Co<sub>2</sub>Cs<sub>3</sub>Fe<sub>3</sub>O<sub>10</sub> [No. 5]; r²SCAN+U; mean atomic volume: 20 Å³ per atom
Al<sub>2</sub>InNaS<sub>4</sub> [No. 124]; r²SCAN+rVV10; mean atomic volume: 21 Å³ per atom
EuSnF6 [Fm-3m]; DFT-r2SCAN; mean atomic volume: 21 Å³ per atom
Hf<sub>5</sub>S<sub>12</sub>Sn<sub>2</sub> [No. 12]; DFT-PBE; mean atomic volume: 27 Å³ per atom
Cl<sub>7</sub>ReRu [No. 5]; r²SCAN+rVV10; mean atomic volume: 26 Å³ per atom
NiSTe [No. 12]; DFT-r2SCAN; mean atomic volume: 19 Å³ per atom
FePtSn [No. 38]; DFT-PBE; mean atomic volume: 17 Å³ per atom
CoCu<sub>2</sub>I<sub>4</sub> [No. 121]; DFT-HSE06; mean atomic volume: 32 Å³ per atom